Simulation summary

| Compound | Symmetry | Method | Result |
|---|---|---|---|
| Y2Au3Al5 | Cmc21 | r2SCAN | shortest Au–Al bond length 2.55 Å; shortest Y–Au bond length 2.90 Å; shortest Y–Al bond length 3.04 Å |
| Li4Cr3VO8 | P2/m | r2SCAN+U | shortest Cr–O bond length 1.99 Å; shortest V–O bond length 2.01 Å; shortest Li–O bond length 2.10 Å |
| Cs3AgCd2F9 | P-3m1 | r2SCAN | shortest Cd–F bond length 2.23 Å; shortest Ag–F bond length 2.24 Å; shortest Cs–F bond length 3.13 Å |
| CrFeNi2 | P4/mmm | r2SCAN | shortest Fe–Ni bond length 2.50 Å; minimum Cr–Cr interatomic distance 2.51 Å |
| tetragonal Ag3Pd4Sb | I4/mmm | r2SCAN | shortest Pd–Ag bond length 2.76 Å; shortest Pd–Sb bond length 2.76 Å |
| RbPa3S6 | P21/m | r2SCAN+rVV10 | shortest Pa–S bond length 2.71 Å; shortest Rb–S bond length 3.28 Å |
| orthorhombic FeBa3S5 | Pnma | r2SCAN+rVV10 | shortest Fe–S bond length 2.17 Å; shortest Ba–S bond length 3.06 Å |
| cubic Cr4MgS8 | F-43m | r2SCAN | shortest Cr–S bond length 2.36 Å; shortest Mg–S bond length 2.38 Å |
| orthorhombic K3SmB2O6 | Pnma | r2SCAN | shortest B–O bond length 1.37 Å; shortest Sm–O bond length 2.35 Å; shortest K–O bond length 2.61 Å |
| YPuI4 | P2/m | r2SCAN+rVV10 | shortest Y–I bond length 3.08 Å; shortest Pu–I bond length 3.16 Å |
| hexagonal In3CoSr2 | P63/mmc | r2SCAN | shortest Co–In bond length 2.90 Å; shortest Sr–In bond length 3.41 Å |
| tetragonal In4Mg | P4/mmm | r2SCAN | minimum In–In interatomic distance 3.22 Å; shortest Mg–In bond length 3.22 Å |
| monoclinic C14H13NOS | P21 | r2SCAN+rVV10 | shortest C–H bond length 1.08 Å; shortest C–N bond length 1.36 Å; minimum C–C interatomic distance 1.37 Å; shortest C–O bond length 1.44 Å; shortest C–S bond length 1.84 Å |
| monoclinic Mn2TlSbCl8 | C2/m | r2SCAN+U+rVV10 | shortest Mn–Cl bond length 2.28 Å; shortest Sb–Cl bond length 2.68 Å; shortest Tl–Cl bond length 2.99 Å |
| monoclinic AgLa4O7 | C2/m | r2SCAN | shortest Ag–O bond length 2.09 Å; shortest La–O bond length 2.32 Å |
| Ca2LaSbN | P4/mmm | r2SCAN | shortest Ca–N bond length 2.45 Å; shortest La–N bond length 2.51 Å; shortest La–Sb bond length 3.47 Å |
| monoclinic PaHI6 | C2/m | r2SCAN+rVV10 | shortest H–I bond length 1.91 Å; shortest Pa–I bond length 2.90 Å |
| trigonal CsTl3Se2O6 | P-3 | r2SCAN | shortest Se–O bond length 1.70 Å; shortest Tl–O bond length 2.71 Å; shortest Cs–O bond length 3.00 Å |
| monoclinic Co2Sr3O6 | C2/c | r2SCAN+U | shortest Co–O bond length 1.93 Å; shortest Sr–O bond length 2.47 Å |
| orthorhombic Bi2PdSr3 | Pnma | r2SCAN+rVV10 | shortest Pd–Bi bond length 2.86 Å; shortest Sr–Pd bond length 3.19 Å |
| hexagonal AgZr6Te2 | P-62m | r2SCAN | shortest Zr–Ag bond length 2.74 Å; shortest Zr–Te bond length 2.95 Å |
| cubic UHg2TlBr6 | Fm-3m | r2SCAN+U | shortest U–Br bond length 2.69 Å; shortest Tl–Br bond length 3.26 Å; shortest Hg–Br bond length 4.21 Å |
| K4MnO4 | P-1 | r2SCAN+U | shortest Mn–O bond length 1.78 Å; shortest K–O bond length 2.60 Å |
| C12H12AgN3O3S | P-1 | r2SCAN+rVV10 | shortest C–H bond length 1.08 Å; shortest O–N bond length 1.24 Å; shortest C–N bond length 1.34 Å; minimum C–C interatomic distance 1.38 Å; shortest C–S bond length 1.83 Å; shortest Ag–N bond length 2.30 Å |
| orthorhombic Au5Ge | Cmmm | r2SCAN | minimum Au–Au interatomic distance 2.81 Å; shortest Au–Ge bond length 2.84 Å |
| Sc5Si2Se2 | Cmce | r2SCAN | minimum Si–Si interatomic distance 2.55 Å; shortest Sc–Si bond length 2.75 Å; shortest Sc–Se bond length 2.79 Å |
| hexagonal Al6Zn3La2 | P-62m | r2SCAN | shortest Zn–Al bond length 2.52 Å; shortest La–Zn bond length 3.25 Å |
| monoclinic RhNi4Mo | C2/m | r2SCAN | shortest Mo–Ni bond length 2.53 Å; shortest Ni–Rh bond length 2.53 Å |
| orthorhombic Y4O4Te3 | Amm2 | r2SCAN | shortest Y–O bond length 2.20 Å; minimum Te–Te interatomic distance 2.79 Å |
| Sr-hardystonite (ZnSr2Si2O7) | - | r2SCAN | shortest Si–O bond length 1.60 Å; shortest Zn–O bond length 1.95 Å; shortest Sr–O bond length 2.55 Å |
| Ca5MnCl12 | C2/m | r2SCAN+U+rVV10 | shortest Mn–Cl bond length 2.58 Å; shortest Ca–Cl bond length 2.71 Å |
| triclinic C16H14MnN3O4 | P-1 | r2SCAN+rVV10 | shortest N–H bond length 1.04 Å; shortest H–C bond length 1.08 Å; shortest C–O bond length 1.15 Å; shortest N–C bond length 1.29 Å; minimum C–C interatomic distance 1.37 Å; shortest Mn–C bond length 1.77 Å |